First-principles data

r2SCAN meta-GGA gives ZnNa2SiO4 in C2221, #20 a density of 3.35 g/cm^3 and a cohesive energy of the solid of 4.79 eV/atom. Experiment gives ZnNa2SiO4 (Pc) a density of 3.4 g/cm³ (single crystal).
r2SCAN meta-GGA predicts that cinnabar HgTe in P3121, #152 has a density of 8.32 g/cm^3 and a cohesive energy of the solid of 1.53 eV/atom. When HgTe (F-43m) is measured, the density is 8.079 g/cm³ (single crystal, 290 K) and the cohesive energy is 1.65 eV per atom.
vdW-DF3-opt2 predicts that PaTe3 in P21/m, #11 has a density of 8.09 g/cm^3, an energy relative to the most stable decomposition products of -42 meV atom⁻¹ and a DOS at the Fermi level of 0.85 per eV per atom.
r2SCAN+rVV10 gives Mg2IrSn in P42/mnm a density of 7.01 g/cm^3, an energy relative to the most stable decomposition products of 88 meV atom⁻¹, a cohesive energy of the solid of 4.02 eV/atom and a DOS at the Fermi level of 0.22 per eV per atom.
r2SCAN+U+rVV10 predicts that TiCuF6 in P2/c, #13 has a density of 3.88 g/cm^3 and an energy relative to the most stable decomposition products of 22 meV atom⁻¹.
r2SCAN meta-GGA gives InCdTe2 in R-3m, #166 a density of 6.91 g/cm^3, an energy relative to the most stable decomposition products of 97 meV atom⁻¹, a cohesive energy of the solid of 2.43 eV/atom and a DOS at the Fermi level of 0.21 per eV per atom. As measured, InCdTe2 (tetragonal (β)) has a density of 5.55 g/cm³.
r2SCAN+U gives MnF4 in I41md, #109 a density of 3.81 g/cm^3 and an energy relative to the most stable decomposition products of -103 meV atom⁻¹.
r2SCAN meta-GGA predicts that InRh2Sc in P4/mmm, #123 has a density of 9.31 g/cm^3, an energy relative to the most stable decomposition products of 13 meV atom⁻¹, a cohesive energy of the solid of 5.24 eV/atom and a DOS at the Fermi level of 0.11 per eV per atom.